Calculated properties

BeInAlTeSe3 [P1] by mTASK (remark: doubtful) → average electron effective mass 0.28 mₑ
monoclinic CuCdAlS3 [Cm, #8] by DFT (r2SCAN) → average electron effective mass 0.21 mₑ